With DFT-HSE06, we obtain for Hf2TiZrO8 [P-42m, no. 111] (remark: doubtful: it includes the strain energy of another functional's geometry) an energy of mixing from Hf3ZrO8 and Ti3ZrO8 in the P-42m structure of -34.63 meV/atom.